Simulation summary

formula; space group; system; theory; remark; result
BP; F-43m; N on P's site at the coherent twin boundary on (111), a rotation twin, charge 0; r2SCAN (VASP); "not checked against measurements; no larger than its uncertainty"; change in the fault energy per 1% of sites (of the P sites, estimated for a dilute random solution) 0.1 mJ/m²
Ag; #225; Sn solute atom at an Ag lattice site, coherent TB on (111),; r2SCAN (VASP); this method missed its lab check; change in the fault energy per 1% of sites (estimated for a dilute random solution) -0.9 mJ/m²
Hf; P63/mmc; Se on Hf's site at the I2 stacking fault on (0001); DFT (r2SCAN); "this method missed its lab check; a lower structure may be missing"; change in the fault energy per 1% of sites (estimated for a dilute random solution) -34.3 mJ/m²